Calculated properties

- BaSrCaWO6 (No. 2), conduction electrons: HSE06 + SOC thermoelectric power at room temperature and a carrier density of 1e+18 cm⁻³ -580 μV K⁻¹, thermoelectric power at room temperature and a carrier density of 1e+19 cm⁻³ -383 μV K⁻¹, thermoelectric power at room temperature and a carrier density of 1e+20 cm⁻³ -202 μV K⁻¹, thermoelectric power at room temperature and a carrier density of 1e+21 cm⁻³ -76 μV K⁻¹
- Cd4ZnO5 (R3m), holes: r²SCAN + SOC (remark: The undoped crystal's own electrons and holes change the coefficient by 10 μV/K or more up to 10¹⁹ per cm³ at 300 K, up to 10²⁰ at 600 K and up to 10²⁰ at 900 K, and the second set's often at heavier doping and lower temperature too. Those values, of which some even have their sign reversed, hang on the gap, and on giving electrons and holes the same relaxation time. r2SCAN usually makes a gap too narrow. HSE06 gives these bands a gap of 1.08 eV) thermoelectric power at room temperature and a carrier density of 1e+18 cm⁻³ -146 μV K⁻¹, thermoelectric power at room temperature and a carrier density of 1e+19 cm⁻³ 326 μV K⁻¹, thermoelectric power at room temperature and a carrier density of 1e+20 cm⁻³ 246 μV K⁻¹, thermoelectric power at room temperature and a carrier density of 1e+21 cm⁻³ 95 μV K⁻¹
- Cu2TiS3 (No. 12), conduction electrons: HSE06 + SOC thermoelectric power at room temperature and a carrier density of 1e+18 cm⁻³ -565 μV K⁻¹, thermoelectric power at room temperature and a carrier density of 1e+19 cm⁻³ -367 μV K⁻¹, thermoelectric power at room temperature and a carrier density of 1e+20 cm⁻³ -179 μV K⁻¹, thermoelectric power at room temperature and a carrier density of 1e+21 cm⁻³ -35 μV K⁻¹
- ZnMo2O7 (No. 4), conduction electrons: r²SCAN + SOC (remark: The electrons are so heavy that they may hop rather than move in bands, which the calculation assumes) thermoelectric power at room temperature and a carrier density of 1e+18 cm⁻³ -750 μV K⁻¹, thermoelectric power at room temperature and a carrier density of 1e+19 cm⁻³ -551 μV K⁻¹, thermoelectric power at room temperature and a carrier density of 1e+20 cm⁻³ -354 μV K⁻¹, thermoelectric power at room temperature and a carrier density of 1e+21 cm⁻³ -164 μV K⁻¹
- ordered Ba0.5Sr0.5O (No. 166), conduction electrons: r²SCAN + SOC thermoelectric power at room temperature and a carrier density of 1e+18 cm⁻³ -519 μV K⁻¹, thermoelectric power at room temperature and a carrier density of 1e+19 cm⁻³ -323 μV K⁻¹, thermoelectric power at room temperature and a carrier density of 1e+20 cm⁻³ -143 μV K⁻¹, thermoelectric power at room temperature and a carrier density of 1e+21 cm⁻³ -37 μV K⁻¹
- rock-salt GaN (No. 225), conduction electrons: r²SCAN + SOC (remark: The undoped crystal's own electrons and holes change the coefficient by 10 μV/K or more up to 10¹⁸ per cm³ at 900 K, and the second set's often at heavier doping and lower temperature too. Those values hang on the gap, and on giving electrons and holes the same relaxation time. r2SCAN usually makes a gap too narrow. HSE06 gives these bands a gap of 1.90 eV) thermoelectric power at room temperature and a carrier density of 1e+18 cm⁻³ -414 μV K⁻¹, thermoelectric power at room temperature and a carrier density of 1e+19 cm⁻³ -222 μV K⁻¹, thermoelectric power at room temperature and a carrier density of 1e+20 cm⁻³ -73 μV K⁻¹
- Na(CH4ON2)Cl·H2O (No. 5), p-type carriers: r²SCAN + SOC (remark: The holes are so heavy that they may hop rather than move in bands, which the calculation assumes) thermoelectric power at room temperature and a carrier density of 1e+18 cm⁻³ 746 μV K⁻¹, thermoelectric power at room temperature and a carrier density of 1e+19 cm⁻³ 547 μV K⁻¹, thermoelectric power at room temperature and a carrier density of 1e+20 cm⁻³ 349 μV K⁻¹, thermoelectric power at room temperature and a carrier density of 1e+21 cm⁻³ 159 μV K⁻¹
- SrNb2O6 (No. 55), p-type carriers: HSE06 + SOC thermoelectric power at room temperature and a carrier density of 1e+18 cm⁻³ 673 μV K⁻¹, thermoelectric power at room temperature and a carrier density of 1e+19 cm⁻³ 476 μV K⁻¹, thermoelectric power at room temperature and a carrier density of 1e+20 cm⁻³ 285 μV K⁻¹, thermoelectric power at room temperature and a carrier density of 1e+21 cm⁻³ 115 μV K⁻¹
- Ca4LuO(BO3)3 (No. 8), p-type carriers: r²SCAN + SOC (remark: The holes are so heavy that they may hop rather than move in bands, which the calculation assumes) thermoelectric power at room temperature and a carrier density of 1e+18 cm⁻³ 753 μV K⁻¹, thermoelectric power at room temperature and a carrier density of 1e+19 cm⁻³ 555 μV K⁻¹, thermoelectric power at room temperature and a carrier density of 1e+20 cm⁻³ 356 μV K⁻¹, thermoelectric power at room temperature and a carrier density of 1e+21 cm⁻³ 160 μV K⁻¹
- C16H22CdN4O8 (P-1), holes: r²SCAN + SOC thermoelectric power at room temperature and a carrier density of 1e+18 cm⁻³ 642 μV K⁻¹, thermoelectric power at room temperature and a carrier density of 1e+19 cm⁻³ 444 μV K⁻¹, thermoelectric power at room temperature and a carrier density of 1e+20 cm⁻³ 246 μV K⁻¹, thermoelectric power at room temperature and a carrier density of 1e+21 cm⁻³ 54 μV K⁻¹
- ordered Hf0.25Zr0.75O2 (No. 1), p-type carriers: HSE06 + SOC thermoelectric power at room temperature and a carrier density of 1e+18 cm⁻³ 614 μV K⁻¹, thermoelectric power at room temperature and a carrier density of 1e+19 cm⁻³ 417 μV K⁻¹, thermoelectric power at room temperature and a carrier density of 1e+20 cm⁻³ 231 μV K⁻¹, thermoelectric power at room temperature and a carrier density of 1e+21 cm⁻³ 109 μV K⁻¹
- MgCdSe2 (Pmc21), holes: r²SCAN + SOC thermoelectric power at room temperature and a carrier density of 1e+18 cm⁻³ 557 μV K⁻¹, thermoelectric power at room temperature and a carrier density of 1e+19 cm⁻³ 361 μV K⁻¹, thermoelectric power at room temperature and a carrier density of 1e+20 cm⁻³ 180 μV K⁻¹, thermoelectric power at room temperature and a carrier density of 1e+21 cm⁻³ 54 μV K⁻¹
- TmCuSn (No. 194), p-type carriers: HSE06 hybrid DFT thermoelectric power at room temperature and a carrier density of 1e+18 cm⁻³ -2 μV K⁻¹, thermoelectric power at room temperature and a carrier density of 1e+19 cm⁻³ -2 μV K⁻¹, thermoelectric power at room temperature and a carrier density of 1e+20 cm⁻³ -2 μV K⁻¹, thermoelectric power at room temperature and a carrier density of 1e+21 cm⁻³ -3 μV K⁻¹
- ordered Mg0.5Zn0.5Te (No. 31), conduction electrons: HSE06 + SOC thermoelectric power at room temperature and a carrier density of 1e+18 cm⁻³ -251 μV K⁻¹, thermoelectric power at room temperature and a carrier density of 1e+19 cm⁻³ -127 μV K⁻¹, thermoelectric power at room temperature and a carrier density of 1e+20 cm⁻³ -62 μV K⁻¹
- CsPbBr3 (P4/mbm), holes: HSE06 + SOC thermoelectric power at room temperature and a carrier density of 1e+18 cm⁻³ 287 μV K⁻¹, thermoelectric power at room temperature and a carrier density of 1e+19 cm⁻³ 118 μV K⁻¹, thermoelectric power at room temperature and a carrier density of 1e+20 cm⁻³ 35 μV K⁻¹
- CdSe (R3m), holes: r²SCAN + SOC (remark: The undoped crystal's own electrons and holes change the coefficient by 10 μV/K or more up to 10¹⁸ per cm³ at 900 K, and the second set's often at heavier doping and lower temperature too. Those values hang on the gap, and on giving electrons and holes the same relaxation time. r2SCAN usually makes a gap too narrow. HSE06 gives these bands a gap of 1.44 eV) thermoelectric power at room temperature and a carrier density of 1e+18 cm⁻³ 514 μV K⁻¹, thermoelectric power at room temperature and a carrier density of 1e+19 cm⁻³ 318 μV K⁻¹, thermoelectric power at room temperature and a carrier density of 1e+20 cm⁻³ 141 μV K⁻¹, thermoelectric power at room temperature and a carrier density of 1e+21 cm⁻³ 41 μV K⁻¹